DFT results

r2SCAN meta-GGA predicts that an O atom (bonded to 2 In and 1 Ga; to 3 In and 1 Ga without the defect; 3.57 Å from the defect) at an O vacancy (charge 0; the missing O was bonded to 1 In, 1 Ga and 1 Zn; nearest metals Zn at 1.3 Å, Ga at 2.0 Å, In at 2.4 Å, Ga at 3.2 Å and Ga at 3.5 Å) in melt-quenched amorphous InGaZnO4 (quench rate 270 K/ps) (remark: such values missed their lab check; a learned potential made the glass) has a ¹⁷O quadrupole coupling constant (C_Q) of 4.71 MHz and a η (EFG) of 0.19.